DFT results

Compound & Space group & Theory & Result \\
\hline
tetragonal CaCu$_{2}$O$_{2}$ & I4$_{1}$/amd, No. 141 & DFT-r2SCAN & electron effective mass m* 0.27 m_0 \\
Ni5Be3H & P4/mmm & phonons alone in r2SCAN, at 300 K & r2SCAN electron mean free path at room temperature 17.2 nm \\
LaNb6S8 & P-3 & r2SCAN+rVV10 & current spin polarization (I$_{maj}$ − I$_{min}$)/(I$_{maj}$ + I$_{min}$) 0.0 %; √⟨v_F²⟩ 3.51 10⁵ m/s; smallest principal plasma frequency 1.02 eV; bulk resistivity times mean free path, ρ$_{0λ}$ 31.5 10⁻¹⁶ Ω m²; ρ × λ (best axis) 13.6 10⁻¹⁶ Ω m²; (ρλ)_max (worst axis) 92.0 10⁻¹⁶ Ω m² \\
hexagonal H$_{3}$I$_{3}$OPb & P6$_{3}$, No. 173 & DFT-r2SCAN & average volume per atom 29.7 Å3/atom \\
ScAl3C3 & P63/mmc & r2SCAN+rVV10 & m*$_{DOS}$,e 1.11 m_0; lightest principal electron mass 0.31 m_0; effective electron mass m$_{n}$* in the direction of largest mass 0.80 m_0; vertical energy gap from the conduction band edge to the next band up 0.29 eV; valence-band DOS effective mass 0.55 m_0; hole effective mass in the lightest direction 0.15 m_0 \\
monoclinic ordered SrCd$_{0.5}$Zn$_{1.5}$P$_{2}$ & Pm, No. 6 & r2SCAN, averaged at 300 K & average hole effective mass 0.40 m_0 \\
NaCu2S2 & P42/m & r2SCAN+rVV10, for the best-conducting or the mean polarisation & lowest plasmon energy (best-conducting or mean polarization) 2.26 eV \\
orthorhombic HfMoSi & Pnma, No. 62 & DFT-r2SCAN & density ρ 10.18 g/cc; decomposition energy ΔE$_{d}$ (compound minus competing phases) -63 meV/atom; cohesive energy 6.29 eV atom⁻¹; density of states at the Fermi level 0.38 per eV per atom \\